Sn2MgCaO6 in R3, rhombohedral by hybrid DFT (HSE06) (remark: doubtful: it includes the strain energy of another functional's geometry) → energy relative to the composition-weighted average of CaSnO3 and MgSnO3 in their R-3 forms 16.23 meV/atom